Calculated properties

Task: estimate the the study of adsorption in HSE06 (starting from r2SCAN's structures) result for the (001) surface plane of HgAl4 (space group P2_1/m).
Answer: oxygen adsorption energy calculated with the HSE06 hybrid functional 2.78 eV

Q: What does r2SCAN+rVV10 give for the (021) surface of SrPdSn2O6 (space group Cmmm)?
A: The E_vac − E_VBM is 4.4 eV.

Q: What does DFT-r2SCAN give for Ba2Pt2In (space group C2/c)?
A: The density is 9.37 g cm⁻³, the energy relative to the most stable decomposition products is 5 meV atom⁻¹, the crystal binding energy relative to isolated atoms is 4.41 eV per atom and the electronic density of states at the Fermi level N(EF) is 0.30 per eV per atom.

Q: What does r2SCAN, of the electrons alone, at long wavelengths give for Ba3O2(O2) (space group P4/nmm)?
A: The optical anisotropy Δn is 0.078 and the refractive index n is 1.940.

Task: estimate the DFT-HSE06 result for Li2MgHfZrN4 (space group R3m).
Answer: calculated minimum vertical gap between the valence and conduction bands 3.24 eV and calculated Eg (with SOC) 2.37 eV

Q: What does r2SCAN+rVV10 give for Ba2AlSe3 (space group R-3c)?
A: The magnetic moment is 0.0 μ_B/atom.

In experiments on KNO3 (niter, Pnma), the formation enthalpy is -117.76 kcal/mol (298 K).
Q: What does r2SCAN+rVV10 give for KNO3 (space group R-3m)?
A: The E_form is -1.1 eV per atom.

Task: estimate the r2SCAN+U+rVV10 result for Mn(AsF6)2 (space group R-3).
Answer: shear modulus of elasticity 12 GPa and Young's modulus (Y) 31 GPa

Task: estimate the HSEsol result for sodalite-type Ca4Al6O13.
Answer: calculated band gap 5.5 eV

Task: estimate the DFT-HSE06 result for Cs2AgTaTeS3 (space group Cc).
Answer: calculated minimum vertical gap between the valence and conduction bands 3.12 eV and calculated Eg (with SOC) 2.84 eV

Task: estimate the r2SCAN+rVV10 result for Sr2AuAs (space group Fm-3m).
Answer: magnetic moment 0.0 μ_B/atom

Q: What does DFT-HSE06 give for Cs5LaBi4Te10 (space group Cmcm)?
A: The calculated band gap is 1.9 eV.

Q: What does DFT-r2SCAN give for K4In2O5 (space group P2_1/c)?
A: The magnetic moment is 0.0 μ_B/atom.

Q: What does r2SCAN+D4 give for VSbO4 (space group P-1)?
A: The calculated band gap is 2.6 eV.

Task: estimate the r2SCAN+U result for the (011) surface of CoOF (space group Pmn21) (remark: may be polar).
Answer: surface energy σ 0.9 J m⁻²

Task: estimate the DFT-r2SCAN result for NbIrSi (space group F-43m).
Answer: density 10.03 g cm⁻³, energy relative to the most stable decomposition products 91 meV atom⁻¹ and crystal binding energy relative to isolated atoms 6.92 eV per atom